Q: What does B2GP-PLYP-D3(BJ)//ωB97X-D3(BJ) give for the gas-phase ion-pair formation e⁻ + ZrCl(OH)2 → ZrCl(OH)⁺ + OH⁻ + e⁻ (remark: not checked against measurements)?
A: The thermodynamic threshold (T = 0 K) is 10.68 eV.

Q: What does r2SCAN-D4//ωB97X-D3(BJ) give for the gas-phase dissociative electron attachment e⁻ + VO(OiPr) → VO⁻ + OiPr (remark: not checked against measurements)?
A: The thermodynamic threshold (T = 0 K) is 2.93 eV.

Q: What does r2SCAN-D4//ωB97X-D3(BJ) give for the gas-phase dissociative electron attachment e⁻ + InH(NH2)2 → In(NH2)2 + H⁻ (remark: not checked against measurements)?
A: The thermodynamic threshold (T = 0 K) is 2.18 eV.

Task: estimate the r2SCAN-D4//ωB97X-D3(BJ) result for the gas-phase reaction e + OsO$_2$Cl → OsOCl + O⁺ + 2e (remark: not checked against measurements; includes a large, rough spin-orbit shift).
Answer: thermodynamic threshold (T = 0 K) 20.06 eV

Task: estimate the B2GP-PLYP-D3(BJ)//ωB97X-D3(BJ) result for electron-impact dissociative attachment of NbFCl gas forming NbF and Cl⁻ (remark: not checked against measurements).
Answer: thermodynamic threshold (T = 0 K) 1.70 eV

Q: What does ωB97M-V//ωB97X-D3(BJ) give for the gas-phase ion-pair formation e⁻ + IrCp(C2H4)2 → IrCp(C2H4)⁻ + C2H4⁺ + e⁻ (remark: not checked against measurements)?
A: The thermodynamic threshold (T = 0 K) is 11.43 eV.

Task: estimate the ωB97M-V//ωB97X-D3(BJ) result for electron-impact dissociative attachment of SiBr$_2$ gas forming SiBr and Br⁻ (remark: not checked against measurements).
Answer: thermodynamic threshold (T = 0 K) 0.47 eV

Task: estimate the CCSD(T)//ωB97X-D3(BJ) result for electron-impact dissociative attachment of InCl$_3$(NH$_3$) gas forming InCl$_2$(NH$_3$) and Cl⁻ (remark: not checked against measurements).
Answer: thermodynamic threshold (T = 0 K) 0.50 eV

Q: What does r2SCAN-D4//ωB97X-D3(BJ) give for the gas-phase dissociative electron attachment e⁻ + BCl2(OPh) → BCl2 + OPh⁻ (remark: not checked against measurements)?
A: The thermodynamic threshold (T = 0 K) is 2.42 eV.

Task: estimate the ωB97M-V//ωB97X-D3(BJ) result for the gas-phase ion-pair formation e⁻ + AlClI → AlI⁺ + Cl⁻ + e⁻ (remark: not checked against measurements).
Answer: thermodynamic threshold (T = 0 K) 8.13 eV

Q: What does B2GP-PLYP-D3(BJ)//ωB97X-D3(BJ) give for the gas-phase dissociative ionization e⁻ + AlOCl2 → AlOCl + Cl⁺ + 2 e⁻ (remark: not checked against measurements)?
A: The thermodynamic threshold (T = 0 K) is 15.99 eV.

Q: What does r2SCAN-D4//ωB97X-D3(BJ) give for the gas-phase dissociative electron attachment e⁻ + WO(NH2)2 → W(NH2)2⁻ + O (remark: not checked against measurements)?
A: The thermodynamic threshold (T = 0 K) is 7.64 eV.